First-principles data

## VCrFeAl [F-43m, cubic]
r2SCAN meta-GGA results
calculated band gap: 0.0 eV

## Rh4Ge3As [Pm, monoclinic]
r2SCAN meta-GGA results
calculated band gap: 0.0 eV

## Mn6CoIr [Amm2, orthorhombic]
r2SCAN meta-GGA results
calculated band gap: 0.0 eV

## Cs2PaSe3 [C2/m, monoclinic]
r2SCAN+rVV10 results
calculated band gap: 0.9 eV

## RbMn2PuBr8 [P-3]
r2SCAN+U+rVV10 results
calculated band gap: 1.0 eV

## TlCr(SeO4)2 [P-3, trigonal]
HSE06 hybrid DFT results
calculated band gap: 4.6 eV

## KNaBr2 [R-3m, rhombohedral]
HSE06 hybrid DFT results
calculated band gap: 5.5 eV

## LaCoTeO6 [P312, trigonal]
GW (G₀W₀@r2SCAN) results
calculated band gap: 3.5 eV